Computed values

* rhombohedral ScZnInO4 (#160): PBEsol+U calculated minimum direct energy gap 1.747 eV